Computed values

Calculations on AgCdZnGaS₄ [I4̄] with HSE06 yield a theoretical electronic band gap of 2.39 eV.